Calculated properties

gas-phase electron-impact dissociative ionization Ni(C<sub>2</sub>H<sub>4</sub>)(CO)<sub>3</sub> + e⁻ → C<sub>2</sub>H<sub>4</sub>⁺ + Ni(CO)<sub>3</sub> + 2e⁻ by PBE0-D3(BJ)//ωB97X-D3(BJ) (remark: not checked against measurements) -> thermochemical threshold energy at 0 K 10.91 eV
the gas-phase ion-pair formation e⁻ + tBuCl → tBu⁺ + Cl⁻ + e⁻, parent molecule: tert-butyl chloride by B2GP-PLYP-D3(BJ)//ωB97X-D3(BJ) (remark: not checked against measurements) -> thermochemical threshold energy at 0 K 6.71 eV
gas-phase ion-pair formation e⁻ + VMe2 → VMe⁺ + CH3⁻ + e⁻ by B2GP-PLYP-D3(BJ)//ωB97X-D3(BJ) (remark: not checked against measurements; a structure keeps a stray imaginary mode) -> thermochemical threshold energy at 0 K 9.10 eV
the gas-phase dissociative ionization e⁻ + AuCl(NH3) → AuCl⁺ + NH3 + 2 e⁻ by r²SCAN-D4//ωB97X-D3(BJ) (remark: not checked against measurements) -> thermochemical threshold energy at 0 K 12.36 eV
gas-phase dissociative ionization e⁻ + LaH(NHMe)2 → La(NHMe)2 + H⁺ + 2 e⁻ by r²SCAN-D4//ωB97X-D3(BJ) (remark: not checked against measurements) -> thermochemical threshold energy at 0 K 16.43 eV
the gas-phase dissociative electron attachment e⁻ + Se(OH)(OiPr) → Se(OiPr) + OH⁻ by CCSD(T)//ωB97X-D3(BJ) (remark: not checked against measurements) -> thermochemical threshold energy at 0 K 1.10 eV
gas-phase Ge(SH)<sub>3</sub>⁺ production via e⁻ + Ge(SH)<sub>4</sub> → Ge(SH)<sub>3</sub>⁺ + SH + 2e⁻ by B2GP-PLYP-D3(BJ)//ωB97X-D3(BJ) (remark: not checked against measurements) -> thermochemical threshold energy at 0 K 10.03 eV
the gas-phase dissociative electron attachment e⁻ + SiCl3(OtBu) → SiCl3⁻ + OtBu by r²SCAN-D4//ωB97X-D3(BJ) (remark: not checked against measurements) -> thermochemical threshold energy at 0 K 2.06 eV
gas-phase reaction e + MnCl<sub>2</sub> → MnCl + Cl⁺ + 2e by CCSD(T)//ωB97X-D3(BJ) (remark: not checked against measurements) -> thermochemical threshold energy at 0 K 17.40 eV
dissociative electron capture by gaseous MoCl<sub>3</sub>Br to give MoCl<sub>2</sub>Br⁻ and atomic chlorine by PBE0-D3(BJ)//ωB97X-D3(BJ) (remark: not checked against measurements) -> thermochemical threshold energy at 0 K 0.96 eV
the gas-phase dissociative ionization e⁻ + NEtMe → MeN=CH2 + CH3⁺ + 2 e⁻, parent molecule: ethylmethylaminyl radical by B2GP-PLYP-D3(BJ)//ωB97X-D3(BJ) (remark: not checked against measurements) -> thermochemical threshold energy at 0 K 10.72 eV
e + SeCl(NH<sub>2</sub>) → Cl + Se(NH<sub>2</sub>)+ + 2e (dissociative ionization, gas phase) by ωB97M-V//ωB97X-D3(BJ) (remark: not checked against measurements; spin-contaminated) -> thermochemical threshold energy at 0 K 11.09 eV